Computed values

formula & symmetry & theory & remark & average altermagnetic spin splitting (HSE06) [eV] \\
\hline
NiSeO$_3$ & Pnma & DFT-HSE06 & - & 0.025 \\
PbCu$_2$O$_4$ & I4$_1$/a & a test of r2SCAN's magnetic order (no splitting calculated) & - & 0.000 \\
SrV2O5 & C2/c & a test of r2SCAN+U's magnetic order (no splitting calculated) & not an altermagnet, but too close in energy to one to be ranked & 0.000 \\
CaCuCoF7 & C2/c & DFT-HSE06 & - & 0.059 \\
YTiO$_3$ & Cc & a test of r2SCAN+U's magnetic order (no splitting calculated) & not an altermagnet & 0.000 \\
Fe$_2$GeO$_5$ & I4$_1$/amd & DFT-HSE06 & - & 0.107 \\
CuO & P4$_2$/m & a test of r2SCAN's magnetic order (no splitting calculated) & - & 0.000 \\
orthorhombic YFeO$_3$ & - & DFT-HSE06 & - & 0.019 \\
Mo$_2$O$_5$ & Cccm & DFT-HSE06 & - & 0.289 \\
MgCr$_3$S$_4$ & C2/c & a study of an altermagnet's splitting in HSE06 (with r2SCAN's k-mesh correction) & from a coarse k-mesh & 0.067 \\
Mn4SiO10 & P-421m & DFT-HSE06 & - & 0.032 \\
Rh2O3(II)-type Fe$_2$O$_3$ & Pbcn & a study of an altermagnet's splitting in HSE06 (with r2SCAN's k-mesh correction) & from a coarse k-mesh & 0.046 \\
V$_2$O$_3$ & C2/c & a test of r2SCAN+U's magnetic order (no splitting calculated) & - & 0.000 \\
Cu2MoO5 & Cmce & a test of r2SCAN+U's magnetic order (no splitting calculated) & not an altermagnet & 0.000 \\
CuHgFeS$_3$ & C2 & a study of an altermagnet's splitting in HSE06 (with r2SCAN's k-mesh correction) & from a coarse k-mesh & 0.036 \\
V$_2$NF$_3$ & P4/mmm & a test of r2SCAN+U's magnetic order (no splitting calculated) & not an altermagnet & 0.000 \\